* aqueous reaction HOOCCOOH + Ti(OH)3(NHTi(OH)3) → Ti(OH)3(OC(O)(C(O)(OH))) + Ti(OH)3(NH2), undissociated molecules at 1 mol/L in pure water, no explicit solvent: DLPNO-CCSD(T)/CBS//B3LYP-D4 plus ωB97M-V/SMD solvation (remark: checked against only a few measurements) free energy of reaction ΔG<sub>r</sub> (T = 25 °C) -73.2 kJ mol⁻¹
* conversion of HF + SiF<sub>2</sub>(NH<sub>2</sub>)(N(SiH<sub>3</sub>)<sub>2</sub>) to SiF<sub>3</sub>(NH<sub>2</sub>) + SiH<sub>3</sub>(NHSiH<sub>3</sub>) in water, undissociated molecules at 1 mol/L in pure water, no explicit solvent: PBE0-D3(BJ)/SMD//B3LYP-D4 (remark: checked against only a few measurements; the continuum hydrates HF too weakly) free energy of reaction ΔG<sub>r</sub> (T = 25 °C) -62.6 kJ mol⁻¹
* the aqueous reaction H2O + SiH(OH)2(OSiH3) → SiH3(OH) + SiH(OH)3, undissociated molecules at 1 mol/L in pure water, no explicit solvent: ωB97M-V/C-PCM//B3LYP-D4 (remark: checked against only a few measurements) free energy of reaction ΔG<sub>r</sub> (T = 25 °C) 4.9 kJ mol⁻¹
* conversion of H<sub>2</sub>O<sub>2</sub> and SiH<sub>3</sub>(GeH<sub>3</sub>) to H<sub>2</sub>O and SiH<sub>2</sub>(OH)(GeH<sub>3</sub>) in an aqueous medium, undissociated molecules at 1 mol/L in pure water, no explicit solvent: r2SCAN-D4/SMD//B3LYP-D4 (remark: checked against only a few measurements) free energy of reaction ΔG<sub>r</sub> (T = 25 °C) -403.2 kJ mol⁻¹
* the aqueous reaction HCl + GeCl3(OGeH3) → GeCl4 + GeH3(OH), undissociated molecules at 1 mol/L in pure water, no explicit solvent: r2SCAN-D4/SMD//B3LYP-D4 (remark: checked against only a few measurements) free energy of reaction ΔG<sub>r</sub> (T = 25 °C) -12.8 kJ mol⁻¹
* the aqueous reaction H2O + Ge(OH)(GeH3)(SiH3)2 → Ge(OH)2(GeH3)(SiH3) + SiH4, undissociated molecules at 1 mol/L in pure water, no explicit solvent: r2SCAN-D4/SMD//B3LYP-D4 (remark: checked against only a few measurements) free energy of reaction ΔG<sub>r</sub> (T = 25 °C) -24.0 kJ mol⁻¹
* aqueous reaction HF + [BF2(OH)(OSiH3)]⁻ → [BF3(OH)]⁻ + SiH3(OH), undissociated molecules at 1 mol/L in pure water, no explicit solvent: DLPNO-CCSD(T)/CBS//B3LYP-D4 plus ωB97M-V/SMD solvation (remark: ωB97M-V favors borates' fluorination far too much, to judge by measurements; the continuum hydrates HF too weakly; continuum solvation is poor at so high a charge) free energy of reaction ΔG<sub>r</sub> (T = 25 °C) -45.2 kJ mol⁻¹
* conversion of NH<sub>3</sub> and SiCl(SiH<sub>3</sub>)<sub>3</sub> to HCl and Si(NH<sub>2</sub>)(SiH<sub>3</sub>)<sub>3</sub> in an aqueous medium, undissociated molecules at 1 mol/L in pure water, no explicit solvent: DLPNO-CCSD(T)/CBS//B3LYP-D4 plus ωB97M-V/SMD solvation (remark: checked against only a few measurements) free energy of reaction ΔG<sub>r</sub> (T = 25 °C) 57.9 kJ mol⁻¹
* aqueous reaction H3PO4 + H4O6Si2 (SMILES O[Si]1(O)O[Si](O)(O)O1) → Si(OH)2(OSi(OH)3)(OP(O)(OH)2), undissociated molecules at 1 mol/L in pure water, no explicit solvent: ωB97M-V/C-PCM//B3LYP-D4 (remark: checked against only a few measurements) free energy of reaction ΔG<sub>r</sub> (T = 25 °C) -87.5 kJ mol⁻¹
* reaction H<sub>3</sub>PO<sub>4</sub> + GeH(OH)(GeH<sub>3</sub>)<sub>2</sub> → H<sub>2</sub>O + P(O)(OH)<sub>2</sub>(OGeH(GeH<sub>3</sub>)<sub>2</sub>) in water, undissociated molecules at 1 mol/L in pure water, no explicit solvent: DLPNO-CCSD(T)/CBS//B3LYP-D4 plus ωB97M-V/SMD solvation (remark: checked against only a few measurements) free energy of reaction ΔG<sub>r</sub> (T = 25 °C) -14.2 kJ mol⁻¹
* aqueous reaction CH3C(O)OOH + H14Si9 (SMILES [SiH2]1[SiH]2[SiH2][SiH]3[SiH2][SiH]1[SiH2][SiH]3[SiH2]2) → CH3COOH + H14OSi9 (SMILES O[Si]12[SiH2][SiH]3[SiH2][SiH]([SiH2][SiH]1[SiH2]3)[SiH2]2), undissociated molecules at 1 mol/L in pure water, no explicit solvent: r2SCAN-D4/SMD//B3LYP-D4 (remark: checked against only a few measurements) free energy of reaction ΔG<sub>r</sub> (T = 25 °C) -385.4 kJ mol⁻¹
* the aqueous reaction H3PO4 + Sb(OH)2(OSb(OH)2) → P(O)(OH)2(OSb(OH)2) + Sb(OH)3, undissociated molecules at 1 mol/L in pure water, no explicit solvent: PBE0-D3(BJ)/SMD//B3LYP-D4 (remark: checked against only a few measurements) free energy of reaction ΔG<sub>r</sub> (T = 25 °C) -26.2 kJ mol⁻¹